[PBE] WMo2Re2S10, two-dimensional crystal, in-plane εxx = εyy = +1.2%: avg. NN distance rNN = 2.399 angstrom, geometric thickness (center to center of the outermost atoms) = 3.184 angstrom, min. Re–1NN distance = 2.363 angstrom, maximum distance from Re to its first-shell neighbors = 2.489 angstrom